Computed values

AlMnOs in P4/nmm, -1% uniaxial deformation along [100] | PBEsol+SOC | electronic density of states near the Fermi level (within about 0.2 eV) 0.881 states/eV per atom
γ'-molybdenum monocarbide, under an applied pressure of 12 GPa | r²SCAN+SOC | electronic density of states near the Fermi level (within about 0.2 eV) 0.323 states/eV per atom
LuNbO₂S₂ in C2 | DD-RSH-CAM | calculated VBM–CBM gap 1.73 eV
SnNb3C2Ge2 in Pmm2 | HSE | cell volume per atom 18.6 Å³ per atom
CsKLi2Se2 in P4mm | M06-SX | calculated VBM–CBM gap 3.23 eV
In5NP4 in I-4 | r²SCAN (remark: without LO-TO splitting) | top zone-centre optical mode 484 cm-1
SnPb5S6 in P-31m | r²SCAN | crystal density 6.998 g/cm³ | avg. NN distance rNN 2.973 Å | lattice parameter along the a axis 7.101 Å | length of lattice vector c 7.320 Å | mean S-site bond distance (CN = 6) 2.992 Å
Ag₂HfLiNaS₄ in P4̄2m, +1% equibiaxial strain in (001) | r²SCAN | calculated smallest direct gap 2.902 eV
Mn3Co in Pm-3m, on the lattice of Mn3Ir | HSE | electronic density of states near the Fermi level (within about 0.2 eV) 0.373 states/eV per atom | spin polarisation near the Fermi level -25.94 % | highest spin moment of any atom 4.198 Bohr magnetons
Fe₅W₃ in P4/mmm, under an applied pressure of 1.5 GPa | r²SCAN | magnetization M 1.30 μ_B/atom
B₂FeRhSr in I4̄m2 | HISS (remark: doubtful: a missing or small moment may come from starting with too little spin, or none) | electronic density of states near the Fermi level (within about 0.2 eV) 0.143 states/eV per atom
S₃Se₂Zn₅ in Cm | vdW-DF2 | ΔHf -0.88 eV per atom